3C-SiC [F4̄3m], Zn on the Si site, -2 charge state, 1 × 10²⁰ defects per cm³, at 300 K within the relaxation time approximation, excluding scattering by free carriers; r2SCAN + T-matrix and Boltzmann transport (remark: this method missed its lab check on dopants that give free carriers; the defect's scattering is probably a little low; may not be converged in the phonon mesh); cut-off frequency below which phonon modes account for 50% of the lattice heat conduction 2.2 THz; phonon MFP Λ at κ_cum/κL = 50% 2100 nm
zinc-blende GaP [F4̄3m], Sb on the Ga site, +2 charge state, 1 × 10²⁰ defects per cm³, at 300 K within the relaxation time approximation, excluding scattering by free carriers; HSE06 (partly with r2SCAN force constants) + T-matrix and Boltzmann transport (remark: the same calculation in r2SCAN missed its lab check on dopants that give free carriers; the defect's scattering is probably a little low); cut-off frequency below which phonon modes account for 50% of the lattice heat conduction 1.8 THz; phonon MFP Λ at κ_cum/κL = 50% 650 nm
wurtzite GaN, nitrogen vacancies, +1 charge state, 1 × 10²⁰ defects per cm³, at 300 K within the relaxation time approximation, excluding scattering by free carriers; PBEsol (partly with r2SCAN force constants) + T-matrix and Boltzmann transport (remark: the same calculation in r2SCAN missed its lab check on dopants that give free carriers; the defect's scattering is probably a little low; a lower structure may have been missed; this charge state may not be the stable one); cut-off frequency below which phonon modes account for 50% of the lattice heat conduction 1.7 THz; phonon MFP Λ at κ_cum/κL = 50% 890 nm
bixbyite In₂O₃ [Ia3̄], relaxation time approximation (RTA), T = 300 K; r2SCAN + Boltzmann transport (3- and 4-phonon and isotope scattering); cut-off frequency below which phonon modes account for 10% of the lattice heat conduction 0.49 THz; cut-off frequency below which phonon modes account for 50% of the lattice heat conduction 1.6 THz; cut-off frequency below which phonon modes account for 90% of the lattice heat conduction 4.0 THz